DFT results

NbWS2Te2 in P-6m2, +1.5% shear, axes [11-20] and [0001] by LAK → N(E) within ~0.2 eV of EF 0.784 states/eV per atom